Simulation summary

When CuAuCdSiTe4 (#82) is calculated with r2SCAN, the calculated smallest direct gap is 0.369 eV.

When SrTiPd2Al (#119) is calculated with r2SCAN, the resistivity from phonons at 300 K (in the basal plane) is 91.40 μΩ cm, the resistivity from phonons at 300 K (along c) is 219.3 μΩ cm, the electron-phonon coupling constant λ is 0.827 and the electrons' mean free path at 300 K is 1.530 nm.

We ran PBEsol on Sn2Si3C4Ge (#160) (pressure: 6 GPa) and found that its volume is 13.8 Å³ per atom.

We ran r2SCAN+SOC on InHfF5 (#44) and found that its volume is 21.3 Å³ per atom.

We ran GFN1-xTB (tight binding) on ordered Ga0.5Al0.5P (#160) and found that its volume is 21.9 Å³ per atom.

When TiGa (#62) is calculated with HSE06, the energy relative to the P4/mmm structure is 64.51 meV/atom.

We ran TASK on Li4Cl3Br (Pm-3m) (+2.4% biaxial strain in the (001) plane) and found that its calculated band gap is 8.96 eV.

We ran HSE06 on Ga4NPAs2 (#111) (remark: without LO-TO splitting) and found that its highest zone-center phonon is 463 cm⁻¹.

When BaSr3Mg2Sb3As (Cm) is calculated with r2SCAN, the formation energy is -1.15 eV per atom.

When Ba2LaTaO6 (#148) ((0001) in-plane biaxial strain of -3%, no out-of-plane cell relaxation) is calculated with vdW-DF2, the energy relative to the unstrained cell is 30.69 meV/atom and the mean in-plane stress, positive in tension is -9.933 GPa.

We ran HSE12 on Ca2PdNiZn (#44) (pressure: 10 GPa) and found that its calculated band gap is 0.00 eV.

When MoRu3Si2 (#123) is calculated with SG4, the density of states within about 0.2 eV of the Fermi level is 0.418 states/eV per atom.

When MgY2SnO6 (#148) is calculated with r2SCAN+D3(BJ), the electron effective mass is 0.46 electron masses.

When Al3Tl2P3S3 (#6) is calculated with TASK, the calculated band gap is 1.73 eV.

We ran HSEsol on Pb2SnS2Te (#156) and found that its calculated smallest direct gap is 0.602 eV.

We ran LDA on Hg2ZnSeTe2 (#44) (-3.6% strain applied along the [100] axis) and found that its volume is 29.0 Å³ per atom.